Calculated properties

BaSr5N3H3 [P31m]
functional: r²SCAN
Voigt–Reuss–Hill shear modulus: 22.61 GPa
VRH Young's modulus: 56.85 GPa
excess enthalpy over a mechanical mixture of P-3m1 Ba2NH and P-3m1 Sr2NH: 2.786 meV per atom
νH: 0.257
vL (polycrystal): 4.031 km s⁻¹
transverse wave speed cT in a polycrystalline solid: 2.304 km s⁻¹

Ba9In4 [P-1], neutral barium monovacancy (V_Ba) (3-fold site), 26-atom supercell, In-rich conditions
functional: BEEF-vdW
remark: doubtful: it includes the strain energy of another functional's geometry
E_form: 0.7 eV